Calculated properties

NbVN2 (space group Imm2), +2.4% uniaxial strain along [001] by DFT (PBEsol) -> distance from Nb to its farthest first-shell neighbor 2.159 Å, mean transverse strain ε_trans -0.502 %
PbLaKSeTe2 (space group Cmcm) by hybrid DFT (HSE06) -> calculated Eg (direct) 1.528 eV
BeGeN2 (space group I-42d), -0.8% biaxial strain in the (100) plane by DFT (r2SCAN) -> lowest optical phonon frequency at Γ (imaginary shown as negative) 268.4 cm⁻¹, mean phonon thermal conductivity κph at a temperature of 300 K 78.45 W/(m·K), in-plane (⊥ c) lattice thermal conductivity at 300 K 74.71 W/(m·K), c-axis phonon thermal conductivity κph at T = 300 K 85.94 W/(m·K), average lattice thermal conductivity of the isotopically pure crystal at 300 K 95.51 W/(m·K)
ordered In0.25Ga0.25Al0.5N (space group P-42m), under an applied pressure of 2.5 GPa by DFT (r2SCAN) -> calculated Eg (direct) 2.459 eV